1. TiMoSe₃Te in No. 156, P replacing Se (site 2 of 3), site fraction 1/12: r²SCAN+rVV10 ΔE_sub 1.16 eV
2. SrRu₂GeAs in No. 107, Au replacing Ru, site fraction 1/10: r²SCAN ΔE_sub 0.50 eV
3. Ni₄Al in No. 12, Pb replacing Al, site fraction 1/6: r²SCAN+rVV10 ΔE_sub 2.56 eV
4. TaRhSi in No. 62, Nb replacing Ta, site fraction 1/8: r²SCAN+SOC (remark: doubtful: it includes the strain energy of another functional's geometry) ΔE_sub -0.15 eV
5. HfIr₂Zn in No. 225, Ga replacing Zn, site fraction 1/8: PBEsol (remark: doubtful) ΔE_sub -0.13 eV
6. Ti₂Ag in No. 139, Sn replacing Ti, site fraction 1/18: optB86b-vdW (remark: doubtful: it includes the strain energy of another functional's geometry) ΔE_sub -0.39 eV
7. CdF₂ in No. 136, Ga replacing Cd, site fraction 1/8: r²SCAN ΔE_sub 0.08 eV
8. Ca₄IrO₆ in No. 167, Ag replacing Ir, site fraction 1/4: r²SCAN+rVV10 (remark: doubtful: the cell isn't fully relaxed) ΔE_sub 2.94 eV
9. Fe₂Co₃ in No. 139, Cu replacing Co (8-fold site), site fraction 1/15: HSE06 (remark: doubtful: it includes the strain energy of another functional's geometry) ΔE_sub 1.32 eV
10. hexagonal CsAlF₄, Ga replacing Al, site fraction 1/6: r²SCAN+D3(BJ)-ATM ΔE_sub 3.82 eV
11. AsSe₂ in No. 12, Bi replacing Se (next to 1 Se), site fraction 1/24: HSE06+D3(BJ) (remark: doubtful: it includes the strain energy of another functional's geometry) ΔE_sub 0.68 eV
12. Pd₃AuSb₈ in No. 148, Pb replacing Sb (next to 1 Au, 2 Pd and 1 Sb), site fraction 1/16: PBEsol ΔE_sub 0.45 eV
13. In₃Ga₃As₅Sb in No. 25, Zn replacing In (next to 4 As), site fraction 1/6: LDA (remark: doubtful: it includes the strain energy of another functional's geometry) ΔE_sub 0.63 eV
14. Y₂PdCuAl₄ in No. 38, Ga replacing Al (12-fold site), site fraction 1/16: r²SCAN ΔE_sub -0.08 eV
15. Tl₂ZrS₃ in No. 11, Sb replacing Zr, site fraction 1/4: r²SCAN+rVV10 ΔE_sub 5.13 eV
16. SrAuSi in P-6m2, Cd substituting for Au, 1 in 8: PET-OMat-S (machine-learned potential) ΔE_sub 0.96 eV
17. HfSnSe2Te2 in P3m1, I substituting for Te (next to 3 Sn), 1 in 8: SevenNet-0 (machine-learned potential) (remark: doubtful: it includes the strain energy of another functional's geometry) ΔE_sub -0.68 eV
18. ZrRh₃B in No. 221, Pd replacing Rh, site fraction 1/24: BLYP (remark: doubtful: it includes the strain energy of another functional's geometry) ΔE_sub 0.93 eV
19. Ir₄Ni in No. 166, Cu replacing Ni, site fraction 1/7: PBEsol ΔE_sub 0.12 eV
20. ZnTe in No. 181, Pb replacing Zn, site fraction 1/12: PBEsol (remark: doubtful) ΔE_sub 0.69 eV
21. W2MoAl in P42/mmc, Cd substituting for Al, 1 in 8: r²SCAN ΔE_sub 2.47 eV
22. Mg₂Hf₂Pt₃ in No. 166, Zr replacing Hf, site fraction 1/8: HSE06 ΔE_sub 0.07 eV
23. Ti4Cu3Al in P4mm, Hf substituting for Ti (site 2 of 4), 1 in 16: PET-MAD-S 1.6 (machine-learned potential) ΔE_sub 0.06 eV
24. Mg₃CuAl₃Ge₂ in No. 157, Ni replacing Ge, site fraction 1/6: PET-OMat-S (machine-learned potential) ΔE_sub -0.42 eV